First-principles data

We ran r2SCAN+rVV10 on orthorhombic Co2Si (100)/cubic Fe (110) and found that its shortest distance across is 2.22 Å and its contact potential is -0.606 eV.

We ran r2SCAN+rVV10 on cubic Ir (110)/orthorhombic YGe3 (010) and found that its work of separation is 4.87 J/m², its shortest distance across is 2.53 Å and its contact potential is 2.37 eV.

We ran r2SCAN+rVV10 on tetragonal Ta2Se (001)/tetragonal Sr3SiO5 (101) and found that its shortest distance across is 2.14 Å and its interface dipole is 0.522 eV.

When I-42d SiO2(110) on P63mc CdBr2(0001) [4H polytype], fit 2 is calculated with r2SCAN+rVV10, the work of separation is 0.662 J/m², the shortest distance across is 2.22 Å and the interface dipole is 2.22 eV.

When Ir3V on amorphous ZrO2 is calculated with r2SCAN (remark: a learned potential made the glass; this method failed a lab check: effective work function on HfO₂), the effective work function is 4.55 eV.

When monolayer MoSSe (Se side down) on WSi2(110) is calculated with r2SCAN+rVV10, the unrelaxed work of separation is 0.761 J/m², the spacing is 2.86 Å, the work function of the contact is 4.33 eV and the change of vacuum level on adding the sheet is 0.723 eV.

When hexagonal Nb2AlC (0001)/monoclinic HfTe3 (001) is calculated with r2SCAN+rVV10, the work of separation is 2.20 J/m², the shortest distance across is 2.78 Å and the contact potential is 0.0832 eV.

We ran r2SCAN on Mg3Sn2O7 [Cmc21] and found that its density is 5.30 g/cm³, its energy above competing phases is 70 meV/atom and its cohesive energy is 4.99 eV/atom.

When Ca6In2O [Fm-3m] is calculated with r2SCAN, the shear modulus is 14 GPa and the Young's modulus is 37 GPa.

When Mo3Re on amorphous HfSiO4 is calculated with r2SCAN (remark: a learned potential made the glass; this method failed a lab check: effective work function on HfO₂), the effective work function is 4.10 eV.

We ran r2SCAN+rVV10 on cubic CdS (110)/rock-salt LiF (100) and found that its work of separation is 0.244 J/m², its shortest distance across is 2.50 Å and its interface dipole is 0.959 eV.

When C2/m Nb2Se(001) on R-3m RbSmS2(0001) is calculated with r2SCAN+rVV10 (remark: this method failed a lab check: work of separation), the work of separation is 0.350 J/m².

We ran HSE06 with spin–orbit coupling on the InxGa1−xAs (x = 0.3125)/In0.3125Al0.375Ga0.3125As heterojunction grown on In0.3125Ga0.6875As(110) and found that its electron barrier from the first layer into the second is 0.389 eV, its hole barrier from the first layer into the second is 0.196 eV, its theoretical first layer's gap is 0.798 eV and its theoretical second layer's gap is 1.38 eV.

We ran r2SCAN+rVV10 on hexagonal NbAu2 (11-20)/trigonal SrMg2As2 (10-11) and found that its shortest distance across is 2.58 Å and its interface dipole is 2.34 eV.

We ran r2SCAN+rVV10 with HSE06 band edges on the tetragonal Rb2HgO2 (001)/hexagonal MoSe2 (0001) heterojunction and found that its valence offset (film less substrate) is 0.382 eV and its conduction offset (film less substrate) is 2.37 eV.

When I-42d CuAlSe2(110) on R-3m RbLuSe2(10-11) is calculated with r2SCAN+rVV10, the work of separation is 0.291 J/m², the shortest distance across is 2.43 Å and the interface dipole is 1.50 eV.

We ran r2SCAN+rVV10 on orthorhombic Y3Ge5 (010)/trigonal Ge2As2Te5 (0001) and found that its shortest distance across is 2.72 Å and its interface dipole is -0.557 eV.

When the orthorhombic Sb2Se3 (100)/orthorhombic SrN6 (011) heterojunction is calculated with r2SCAN+rVV10 with HSE06 band edges, the valence offset (film less substrate) is 1.37 eV and the conduction offset (film less substrate) is -2.21 eV.

When Ti3O [P312] is calculated with r2SCAN, the net magnetic moment is 0.0 μB per atom.

When amorphous Al0.8Mg0.2O1.4 on a GaN substrate is calculated with r2SCAN with hybrid band edges (remark: a learned potential made the glass), the hole barrier is 1.39 eV.

When 2L-Bi3Te4 is calculated with r2SCAN+rVV10 (remark: this method failed a lab check: work of separation), the work of separation is 0.339 J/m².

When the wurtz-stannite Cu2ZnSiS4 (010)/rock-salt LiI (111) heterojunction is calculated with r2SCAN+rVV10 with HSE06 band edges, the valence offset (film less substrate) is 0.213 eV and the conduction offset (film less substrate) is -2.05 eV.

We ran r2SCAN+rVV10 on Fm-3m Cu(100) on Pm-3m SmRh(100), fit 3 and found that its work of separation is 3.91 J/m², its shortest distance across is 2.54 Å and its contact potential is 0.441 eV.

When CaHf on amorphous ZrO2 is calculated with r2SCAN (remark: a learned potential made the glass), the work function of the parted electrode is 2.97 eV and the unrelaxed work of separation is 3.39 J/m².